m-HfO2, Ru_Hf, charge 0, spin 1, about C1 symmetry, nucleus: Ru with 6 O at 1.92 to 2.19 Å, part of the defect and with the most spin by DD-PBE0 on HSE06 geometries (remark: transition-metal guests' couplings missed their lab check; the orbital term is left out, and may be large) → one third of the trace of the ¹⁰¹Ru hyperfine tensor 73.6 MHz, ¹⁰¹Ru uniaxial hyperfine parameter (A∥ − A_iso)/2 19.6 MHz
c-Si, Ru_i, charge +1, spin 1/2, about D2d symmetry, nucleus: Ru with 10 Si at 2.44 to 2.77 Å, part of the defect and with the most spin by r2SCAN on HSE06 geometries (remark: transition-metal guests' couplings missed their lab check; the orbital term is left out, and may be large) → one third of the trace of the ¹⁰¹Ru hyperfine tensor 62.8 MHz, ¹⁰¹Ru uniaxial hyperfine parameter (A∥ − A_iso)/2 -14.8 MHz